Computed values

formula; symmetry; functional; frequency of the most intense Raman mode [1/cm]; % of total integrated Raman intensity in the dominant peak; absolute Raman efficiency of the dominant peak [×10⁻⁹ per cm per sr]; summed Raman efficiency ΣS_i (all peaks) [×10⁻⁹ per cm per sr]; average electronic dielectric constant
LaYS2F2; P4mm; r2SCAN; 256; 30; 110; 350; 5.28
Ag3Zn2F7; I4/mmm; r2SCAN; 433; 33; 4.5; 14; 2.94
SrGa2O4; P21; r2SCAN; 487; 19; 42; 220; 3.17
ordered AgBSe0.5S1.5; C2; r2SCAN; 537; 38; 860; 2300; 7.42
BaSrZnN2; I4mm; r2SCAN; 649; 36; 1900; 5300; 6.06
half-Heusler NbIrGe; -; r2SCAN; 219; 60; 6900; 11000; 18.93
ZnBe2Te3; Cc; r2SCAN; 137; 23; 320; 1400; 7.22
Mg3Si4O10(O2); Cc; r²SCAN+rVV10 and r²SCAN; 199; 26; 22; 87; 2.43